| crystal | symmetry | system | functional | remark | VBM depth below vacuum [eV] |
|---|---|---|---|---|---|
| AuBiO2 | - | (001) thin film, about 12 Å thick (on the ordered crystal's own axes) | LDA | - | 5.06 |
| AgAsO3 | R-3 | (11-20) facet, 9.8 Å film | PBEsol | - | 6.31 |
| AlHfNbO6 | P42nm | (100) surface, 7.0 Å film | HISS+SOC | - | 9.24 |
| CdZnS2 | P-4m2 | (1 0 0) facet, 17.7 Å film | HSE06 | - | 6.59 |
| vacancy-ordered double perovskite Cs2SnBr6 | Fm-3m | (111) surface, 6.2 Å film | PBEsol | - | 6.31 |
| In3Ga2As4Sb | R3m | (11-20) facet, 4.2 Å film | HSE06 | - | 5.53 |
| Cs2PtH4 | P42/mnm | (1 0 0) facet, 15.2 Å film | vdW-DF3-opt1 | - | 4.41 |
| BeHg3S4 | I-42m | (1 0 0) facet, 11.2 Å film | r²SCAN+D3(BJ) | - | 6.52 |
| TlCdInBr6 | P312 | (11-20) facet, 3.5 Å film | LDA | - | 7.02 |
| Mg2Zn3SSe4 | R3m | (11-20) surface, 6.0 Å film | HISS | - | 6.77 |
| LiBiF4 | I41/a | (1 0 1) facet, 9.6 Å film | r2SCAN | - | 7.11 |
| CsRbBi2S4 | C2 | (1 0 0) facet, 11.8 Å film | r2SCAN | - | 5.10 |
| Sb3AsS6 | P21/m | sheet, 2 layers | r²SCAN+D3(BJ) | - | 5.41 |
| CaCuBi | Pnma | (010) surface, 11.5 Å film | HISS | - | 3.77 |
| RbMgSbBr6 | P312 | (11-20) surface, 14.1 Å film | HSEsol | - | 7.29 |
| BeGeN2 | Pna21 | (1 0 0) facet, 12.9 Å film | PBEsol | - | 5.56 |
| Al2PAs | I-42d | (1 1 0) facet, 3.9 Å film | HSE06 | - | 6.37 |
| Mg2TaN3 | - | (100) thin film, about 10 Å thick ({11-20} on the underlying hexagonal axes), with Cd for the outermost Mg | HSE06 | - | 5.57 |
| Sb2O3 | Pccn | (001) surface, 5.4 Å film | PBEsol | - | 6.05 |
| W2Mo3S9Se | Cm | atomically thin sheet, 2 layers | HSE06+D3(BJ) | doubtful | 5.62 |
| SrHOCl | P63mc | (11-20) surface, 4.1 Å film | HSE06 | - | 7.31 |
| lanthanum niobate (LaNbO4) | P2/c | (0 1 0) facet, 11.3 Å film | HSE06 | - | 7.80 |
| CdHgSeTe | Pmc21 | (1 1 0) facet, 7.7 Å film | PBEsol | - | 5.28 |
| RbCdGeAs2 | P-1 | (110) surface, 12.5 Å film | HISS | - | 4.14 |
| RbCrF6 | R-3 | (11-20) facet, 7.5 Å film | BLYP | - | 7.11 |
| GaAl2N3 | - | (010) thin film, about 14 Å thick ({110} on the underlying cubic axes), with In for the outermost Al | vdW-DF3-opt1 | - | 5.53 |
| AgHg2InS4 | Cm | (010) surface, 10.3 Å film | LDA | - | 5.85 |
| FrYO2 | P63/mmc | (11-20) facet, 3.5 Å film | r2SCAN | - | 4.00 |
| MgHg2Zn2Se5 | I-4m2 | (1 0 0) facet, 8.3 Å film | HSE06 | - | 6.07 |
| CaZnP | C2/m | (0 0 1) facet, 18.8 Å film | r2SCAN | - | 2.98 |
| YCuOSe | P4/nmm | (1 0 0) facet, 9.6 Å film | PBEsol | - | 3.75 |
| Sr2Mn2SnO8 | C2/m | (1 1 0) facet, 10.4 Å film | PBEsol | - | 4.14 |